DFT (r2SCAN) gives ZrRhGe(210) surface (F$\bar{4}$3m, No. 216) a surface formation energy of 1.45 J/m2.